First-principles data

* SiHN(C(CH<sub>3</sub>)(NCH(CH<sub>3</sub>)<sub>2</sub>))(CH(CH<sub>3</sub>)<sub>2</sub>) on a CoSi<sub>2</sub>(110) surface with Co and Si atoms in its terminating layer: rev-vdW-DF2 intra-adsorbate N–Si bond length 1.72 Å, intra-adsorbate Si–H bond length 1.49 Å
* the gas-phase dissociation SnCl2(NCMe) → SnCl2 + MeCN, NCMe: acetonitrile: B2GP-PLYP-D3(BJ)//ωB97X-D3(BJ) (remark: not checked against measurements) 0 K bond dissociation energy 0.62 eV
* initially bare Ge(100), with buckled dimers (p(2×2)), after adsorbing 6.3 HF per nm², reaction HF(g) → HF(surface, split or whole), 1.28 nm² cell: r2SCAN+rVV10 (remark: this method missed its lab check on metals; a rebuilt layer, which a real surface needn't reach) average reaction energy from zero to this coverage -1.17 eV, avg. reaction energy, initial coverage 4.7 nm⁻², final coverage as stated -0.42 eV
* Mo(110)-(2×1)-O (θ = 1/2, 3-fold hollow sites), C atom (bonded to H and 2 C; one of 2 alike) of intact adsorbed thiophene, θ = 0.89 nm⁻²: RPBE ΔSCF on r2SCAN+rVV10 geometries (remark: not checked against measurements) core-level C 1s binding-energy shift (relative to C bonded to H and 2 C in gaseous thiophene, after adding the adsorbate-free surface's work function) -1.01 eV
* magnesium monoxide in #225, [100] tensile deformation with full transverse and shear relaxation: r2SCAN meta-GGA Young's modulus E in the linear elastic regime 274 GPa
* amorphous indium zinc oxide with an atomic In:Zn ratio of 1:1, O atom (bonded to 4 In; 2.67 Å from the defect) at an O vacancy holding two H (charge +2; as one H on metal and a hydroxyl; the missing O was bonded to 4 In; nearest metals In at 2.0 Å, In at 2.1 Å, In at 2.4 Å, In at 2.6 Å and In at 3.5 Å): r2SCAN meta-GGA (remark: not checked against measurements; a learned potential made the glass; without the cell's charged background, about 0.2 eV higher per unit of positive charge; with the core hole its sign may differ) initial-state O 1s binding energy relative to the average for oxygen in the defect-free film -0.15 eV, change in the atom's initial-state O 1s binding energy on introducing the defect 0.50 eV
* zincblende GeSi, C-H pair (C<sub>Si</sub>–H<sub>i</sub>), an ordered alloy, charge 0, spin 1/2, about C3v symmetry, nucleus: Si with 4 Ge at 2.39 to 2.40 Å, 5.81 Å from the atom with the most spin, mean of 3 alike: HSE06 hybrid DFT (remark: the isotropic part lacks core polarization) smallest-magnitude principal value of the ²⁹Si hyperfine tensor -24.3 MHz, intermediate-magnitude principal value of the ²⁹Si hyperfine tensor -24.9 MHz, silicon-29 hyperfine interaction along the principal axis of strongest coupling -32.9 MHz
* amorphous In-Ga oxide (In:Ga = 1:1), O atom (bonded to 1 In and 2 Ga; 3.72 Å from the defect) at interstitial H (charge -1; as a hydroxyl; nearest metals Ga at 2.5 Å, In at 2.6 Å, Ga at 2.8 Å, In at 3.2 Å and In at 3.3 Å): LAK on r2SCAN geometries (remark: such values missed their lab check; a learned potential made the glass; metals trap two of the electrons, and in HSE06 such forms are almost never as stable as charge +1) C_Q (e²qQ/h) of ¹⁷O 5.40 MHz
* amorphous indium gallium zinc oxide with an atomic ratio of In:Ga:Zn = 2:1:3, O atom (bonded to 1 In, 1 Ga and 1 Zn at 1.86 to 2.17 Å), no defects, quench #1: HSE06 on r2SCAN geometries (remark: such values missed their lab check; a learned potential made the glass) C_Q (e²qQ/h) of ¹⁷O 2.97 MHz
* Ni(CH3CH(CH3)NCHCHNC(CH3)CH3)(iPr-dad) adsorbed on Ni/Si-terminated NiSi(111), iPr-dad: 1,4-diisopropyl-1,4-diazabutadiene: rev-vdW-DF2 adsorbate net charge from Bader charge analysis -1.88 e, ΔΦ<sub>ads</sub> at an area of 1.54 nm² per adsorbate -1.54 eV, top harmonic vibrational frequency of the adsorbed species 3055 cm^-1
* parallel WS<sub>2</sub> bilayer at 50% of the in-plane displacement from AbA BcB to AbA CaC, registry given bottom first, anions in caps, applied E<sub>z</sub> = D/ε0 with z pointing up, frozen ions: rev-vdW-DF2 (remark: not checked against measurements) relative energy with respect to AbA BcB stacking at a field of 2 V/nm 14.73 meV per unit cell
* HF<sub>2</sub>⁻-mediated Si–Ge bond scission in the SiGe model cluster SiH<sub>2</sub>(GeH<sub>3</sub>)-GeH<sub>3</sub> in water, microsolvated by 3 extra waters, 1 mol/L etchant, associative route: LC-ωPBE-D3(BJ)/SMD//B3LYP-D4 (remark: this method missed its lab check; the change with temperature is unreliable; rough, as its top isn't a saddle; ωB97M-V's barriers for Ge and SiGe are far above those from measured etch rates) log10 of the reaction rate per bond in 1/s from the Eyring equation at 80 °C with 1 M etchant -3.5
* formation of NiH(SiH<sub>3</sub>)(PF<sub>3</sub>)<sub>3</sub> from Ni(PF<sub>3</sub>)<sub>3</sub> and SiH<sub>4</sub> by gas-phase oxidative addition: PBE0-D3(BJ)//ωB97X-D3(BJ) (remark: the same calculation in ωB97M-V missed its lab check on transition metals' reaction enthalpies; a species has a lower, rearranged form; a species is a high-lying triplet, not what would really form) reaction enthalpy ΔH<sub>r</sub> (298 K) 153.3 kJ mol⁻¹
* isolated neutral N–Ir atom pair, lowest-energy state found, with respect to the isolated atoms: scalar-relativistic PBE0 (remark: not checked against measurements) two-body interaction energy at 0.2 Å separation 8445.3 eV, two-body interaction energy at 0.25 Å separation 5190.6 eV, two-body interaction energy at 0.3 Å separation 3380.7 eV, two-body interaction energy at 0.35 Å separation 2264.6 eV, two-body interaction energy at 0.4 Å separation 1563.8 eV, two-body interaction energy at 0.45 Å separation 1113.1 eV
* adsorbate-free W(110), O atom (in C5MoO5; bonded to C; one of 3 alike) of reacted Mo(CO)6 (split into C5MoO5 (on W) and CO (on W)), θ = 0.88 nm⁻²: r2SCAN+rVV10 (remark: other products may be lower) bonded O–C distance 1.14 Å, height relative to the topmost heavy atom of the surface before adsorption 3.5 Å
* isolated neutral C–Mo atom pair, b = 0 trajectory on the lowest electronic state found, as a function of relative translational energy: scalar-relativistic PBE0 (remark: not checked against measurements) r<sub>min</sub>(E = 1000 eV) 0.4002 Å, r<sub>min</sub>(E = 3000 eV) 0.2562 Å
* an isolated pair of neutral Sr and Sn atoms, lowest electronic state found, relative to the separate atoms: scalar-relativistic PBE0 (remark: not checked against measurements) two-body interaction energy at 2.2 Å separation 2.699 eV, two-body interaction energy at 2.4 Å separation 0.865 eV, two-body interaction energy at 2.6 Å separation -0.437 eV, two-body interaction energy at 2.8 Å separation -1.092 eV
* InGaZnO<sub>4</sub> with an amorphous structure, In atom (bonded to 5 O; to 6 O without the defect; 3.46 Å from the defect) at interstitial H (charge -1; as H on metal; nearest metals Zn at 1.7 Å, Zn at 1.7 Å, Ga at 2.2 Å, In at 2.8 Å and In at 3.0 Å): r2SCAN meta-GGA (remark: not checked against measurements; a learned potential made the glass; usually not the lowest form at this charge; without the cell's charged background, about 0.2 eV higher per unit of positive charge; with the core hole its sign may differ) initial-state In 1s binding energy relative to the average for indium in the defect-free film -0.01 eV, change in the atom's initial-state In 1s binding energy on introducing the defect -0.14 eV
* gas-phase reaction SiH<sub>3</sub>N(CH<sub>3</sub>)<sub>2</sub> + N<sub>2</sub>H<sub>4</sub> → SiH<sub>3</sub>NHNH<sub>2</sub> + HN(CH<sub>3</sub>)<sub>2</sub>: ωB97M-V//ωB97X-D3(BJ) Eckart tunneling correction factor for the highest transition state at 100 °C 4.2, Eckart tunneling correction factor for the highest transition state at 200 °C 2.3, Eckart tunneling correction factor for the highest transition state at 300 °C 1.7, Eckart tunneling correction factor for the highest transition state at 400 °C 1.5
* ferroelectric lithium metatantalate in #161, Ru incorporated on the Ta sublattice (RuTa): r2SCAN with HSE06 band edges (remark: such peaks were too low in GaN) free-to-bound emission peak (radiative hole capture, initial q = -1) 2.29 eV
* amorphous SiO2 with 4.1 OH per nm², band of the rock of CH3 bonded to C (mixed with the C-C stretch of CH2 bonded to C and Si; skeletal bend at Si bonded to C and three O; the lower in wavenumber of 2 such; one mode per cell) at the reacting site after the step O-H* + Si(nPr)(OMe)3 → O-Si(nPr)(OMe)2* + MeOH, 1.5 nm² cell: r2SCAN+rVV10 (remark: one small patch, and a learned potential made the glass; the product may have lower forms) contribution of the assigned motion to the band 31 %
* amorphous Si2N2O with 1.7 NH2, 3.4 OH and 3.4 NH per nm², reaction NH2* + H2O2 → OOH* + NH3 (surface group's replacement), 1.18 nm² cell: transition-state theory on HSE06-D3(BJ)//r2SCAN+rVV10 (remark: not checked against measurements; its edge-sharing tetrahedra may be unusually reactive; one patch of a glass that a learned potential made) log10 of the gas-surface reaction rate in s⁻¹ per free site at a reactant gas pressure of 1 Torr and 100 °C -2.6, log10 of the gas-surface reaction rate in s⁻¹ per free site at a reactant gas pressure of 1 Torr and 200 °C -2.1, log10 of the gas-surface reaction rate in s⁻¹ per free site at a reactant gas pressure of 1 Torr and 300 °C -1.8, log10 of the gas-surface reaction rate in s⁻¹ per free site at a reactant gas pressure of 1 Torr and 400 °C -1.5, log10[k(100 °C)/s⁻¹], starting from the adsorbed state 0.0, log10[k(200 °C)/s⁻¹], starting from the adsorbed state 2.4
* Bi-for-Ta substitution in amorphous Ta<sub>36</sub>Si<sub>14</sub>N<sub>50</sub>, mean across local environments, one per site: PBEsol on r2SCAN geometries (remark: not checked against measurements; a learned potential made the glass; the glass settled further at some sites; only 1 site gave a value) substitution energy with bulk Bi and bulk Ta as reference states 4.19 eV
* gaseous VO(OH)3, name: trihydroxooxovanadium: ωB97M-V//ωB97X-D3(BJ) proportion of V 3d character in the extra electron's orbital in the optimised anion structure 79 %, proportion of O 2p character in the extra electron's orbital in the optimised anion structure 13 %, share of the attached electron's orbital in the relaxed anion not accounted for by the isolated atoms' occupied shells 5 %, root-mean-square orbital radius r<sub>rms</sub> of the excess electron (relaxed anion) 1.1 Å